We ran HSE06+D3(BJ) on monoclinic C$_{20}$H$_{12}$Cl$_2$N$_4$O$_4$ (#9) (remark: doubtful: it includes the strain energy of another functional's geometry) and found that its enthalpy of formation is -0.1 eV per atom.
We ran r2SCAN meta-GGA on Nd3GeN (Pm-3m) and found that its enthalpy of formation is -1.1 eV per atom.